First-principles data

We ran DFT-PBE on MnPtNi6 (No. 123) and found that its magnetic moment per atom is 0.89 Bohr magnetons per atom.